Computed values

When a surface Hf atom (bonded to 6 O, and to Cl of the adsorbate; 1.6 Å below the adsorbate-free surface's top heavy atom; one of 2 alike) beside intact adsorbed SOCl2 on monoclinic HfO2(-111) hydroxylated to 2.3 bridged and 2.3 terminal OH groups/nm² (adsorbed at a surface density of 0.76 × 10¹⁴ per cm²) is calculated with r2SCAN ΔSCF on r2SCAN+rVV10 geometries (remark: its lab check passed, but had no case like this; partly dissociated, with a bond stretched by over 18%; at best metastable, as a reacted form is lower; less sure for a transition metal in a compound), the Hf 4f7/2 binding energy shift relative to the substrate peak is 0.19 eV, the initial-state part of BE(Hf 4f7/2) − BE(substrate Hf 4f7/2) is 0.12 eV and the core-hole screening contribution to the Hf 4f7/2 BE shift relative to the substrate signal is 0.07 eV.